Simulation summary

1. Ta⁻ production from gas-phase TaH by electron attachment with H atom loss: PBE0-D3(BJ)//ωB97X-D3(BJ) (remark: not checked against measurements; includes a large, rough spin-orbit shift; a ground state's spin is unsure; an atom's spin-orbit lowering may be too small) thermochemical threshold Eth(0 K) 2.18 eV
2. α-cristobalite SiO2(101) with 4.9 single silanols per nm², O atom (in C4H10AlO4; bonded to 2 O) of the adsorbed product of the step O-AlMe(OiPr)* + O3 → O-Al(OiPr)(OOOMe)* (earlier: AlMe2(OiPr) monomer binds at O-H and loses Me as CH4), coverage 0.61 per nm²: r2SCAN ΔSCF on r2SCAN+rVV10 geometries (remark: its lab check passed, but had no case like this; the product may have lower forms; less sure, as electrons probably drifted into a level that the hole pulls down) O 1s core ionization energy (relative to the vacuum level of the surface with no adsorbate, calibrated using one experimental peak) 540.66 eV, ΔEB(O 1s) relative to the substrate line 2.69 eV, final-state contribution to the O 1s core-level shift relative to the substrate peak -0.44 eV
3. amorphous mixed oxide of indium, gallium and zinc in the atomic proportions 1:1:4, O atom (bonded to 2 In and 2 Zn; 2.98 Å from the defect) at interstitial H (charge +1; as a hydroxyl; nearest metals Zn at 2.3 Å, Ga at 2.5 Å, Zn at 2.5 Å, In at 2.6 Å and Zn at 2.9 Å): LAK on r2SCAN geometries (remark: such values missed their lab check; a learned potential made the glass; includes a lasting rearrangement of the glass; the sign means little, as η is near 1) ¹⁷O quadrupole coupling constant (C_Q) -3.05 MHz
4. gas-phase oxidative addition RhCp + CH3CH2I → Rh(C2H5)CpI: CCSD(T)//ωB97X-D3(BJ) (remark: the same calculation in ωB97M-V missed its lab check on transition metals' reaction enthalpies) ΔHr(T = 298 K) -289.8 kJ/mol
5. monoclinic HfO2 (P21/c), interstitial Na: HSE (remark: a lower state may be missing; the carriers may be the host's own; a further charge may be stable; this method missed its lab check) maximum stable charge state, q_max 1 e, q_min (lowest stable charge state) 0.00 e
6. vacant N site near the interface of SiO2 on Si3N4, 6.2 Å from interface 2 in a-Si3N4, coordinated by 3 Si: HSE (remark: one site in one model) total spin magnetic moment (q = +2) 1 Bohr magnetons, d_min(Si–Si) across the vacancy, q = +2 3.32 Å, maximum Hirshfeld spin moment on a single atom (Si), charge state +2 0.61 Bohr magnetons
7. gaseous SnCl(NMe2), name: chloro(dimethylamido)tin: r2SCAN-D4//ωB97X-D3(BJ) (remark: not checked against measurements; a structure keeps a stray imaginary mode) AIE 7.73 eV
8. amorphous InGaZnO4 with 6.9 OH per nm², reaction O-H* + Hf(NMe2)4 → O-Hf(NMe2)3* + HNMe2 (Hf(NMe2)4 = tetrakis(dimethylamido)hafnium), 1.16 nm² cell: r2SCAN+rVV10 (remark: this method missed its lab check on barriers; a lower path may exist; one patch of a glass that a learned potential made; the slab has a lower form) transition-state level, with the zero of energy at the separated reactants -1.98 eV